First-principles data

HSE06 predicts that SrMgAsF [P4/nmm] has a volume of 21 Å³/atom.